Simulation summary

Q: What does GGA-PBEsol give for AlGa3N4 (P-43m) (remark: doubtful: it includes the strain energy of another functional's geometry)?
A: The energy relative to the composition-weighted average of GaN and AlN in their F-43m forms is 2.511 meV per atom.

Task: estimate the PET-MAD-S 1.6 (machine-learned potential) result for Al3Ga5N8 (I-4m2).
Answer: energy relative to the composition-weighted average of GaN and AlN in their F-43m forms -0.883 meV per atom

Task: estimate the GGA-PBE result for Al3GaN4 (P-43m).
Answer: energy relative to the composition-weighted average of GaN and AlN in their F-43m forms 1.281 meV per atom